ordered PtS1.5Se0.5 (P21/m, monoclinic) was studied in rev-vdW-DF2 (remark: doubtful: the gap is so narrow that the bands may be crossed or inverted), where its theoretical minimum direct energy gap equals 0.437 eV. Within MS1, BiLaTe (Pnma, orthorhombic) is found to have a direction-averaged hole mass mh (harmonic mean) of 0.324 m_e. Within r2SCAN meta-GGA, the CoSc2SiGe(010) surface (C2/m, monoclinic) (film 3.9 angstroms in thickness) is found to have a density of states N(E) averaged over approximately EF ± 0.2 eV of 0.798 states/eV per atom. Within r2SCAN meta-GGA, the (101) surface of Fe4Rh5Cu (P4/mmm) (8.8 Å film) is found to have a net magnetization of 1.90 μB per atom.